cubic Cu (Fm-3m), substitutional W-F pair (both on Cu sites), 108-atom host supercell / DFT-r2SCAN (remark: not checked against measurements; only an order of magnitude, with no vibrational entropy) / log₁₀ Keq for the pairing reaction X + Y ⇌ XY at 100 °C (dilute limit, concentrations normalized per host atom) 2.0 / log₁₀ Keq for the pairing reaction X + Y ⇌ XY at 400 °C (dilute limit, concentrations normalized per host atom) 1.1